DFT results

Tetrakis(dimethylamido)hafnium adsorbed on a full inhibitor layer of butylphosphonic acid (bound by BuPO3H2 + OH* → PC4H10O3* + H2O; 0.7 per nm²) on methylated amorphous SiO2 (a model of SiOCH), with 2.8 Si-CH3 and 1.4 OH per nm² (1.45 nm² cell, gas at 10 Pa) was studied in transition-state theory on r2SCAN+rVV10 (remark: not checked against measurements; one patch of a glass that a learned potential made; the slab may have a lower form; with estimated vibrations), where its base-10 logarithm of the equilibrium fractional coverage of the intact adsorbate at 250 °C, without reactions equals -8.5. Mo(CO)6 adsorbed on a full inhibitor layer of ethanethiol (bound by EtSH → C2H5S* + ½ H2; 6.1 per nm²), less one molecule per cell, on clean W(110) (10 Pa gas pressure, 1.48 nm² cell) was studied in transition-state theory on optB88-vdW//r2SCAN+rVV10 (remark: not checked against measurements; with estimated vibrations), where its base-10 logarithm of the equilibrium fractional coverage of the intact adsorbate at 250 °C, without reactions equals -9.4. Within transition-state theory on rev-vdW-DF2//r2SCAN+rVV10, (cyclopentadienyl)tris(dimethylamido)hafnium adsorbed on a full inhibitor layer of HCOOH (bound by HCOOH → CHO2* + ½ H2; 7.6 per nm²), less one molecule per cell, on clean Ru(0001) (10 Pa gas pressure, 1.57 nm² cell) (remark: not checked against measurements; with estimated vibrations) is found to have a base-10 logarithm of the equilibrium fractional coverage of the intact adsorbate at 250 °C, without reactions of -7.6. H2O adsorbed on a full inhibitor layer of acetylacetone (enol) (bound by Hacac + NH2* → C5H7O2* + NH3; 3.4 per nm²) on amorphous Si$_3$N$_4$ surface with 4.3 NH$_2$ nm⁻² and 4.3 NH nm⁻² (10 Pa gas pressure, 1.16 nm² cell) was studied in transition-state theory on ωB97M-V//r2SCAN+rVV10 (remark: r2SCAN+rVV10 missed its lab check on layers' densities and losses; one patch of a glass that a learned potential made; the slab has a lower form), where its base-10 logarithm of the equilibrium fractional coverage of the intact adsorbate at 250 °C, without reactions equals -8.4. Within transition-state theory on ωB97M-V//r2SCAN+rVV10, tetrakis(dimethylamido)hafnium adsorbed on a full inhibitor layer of butanethiol (bound by BuSH + OH* → C4H9S* + H2O; 3.3 per nm²) on amorphous HfO$_2$ with 6.7 OH/nm² (10 Pa gas pressure, 1.19 nm² cell) (remark: not checked against measurements; one patch of a glass that a learned potential made; with estimated vibrations) is found to have a base-10 logarithm of the equilibrium fractional coverage of the intact adsorbate at 250 °C, without reactions of -6.8.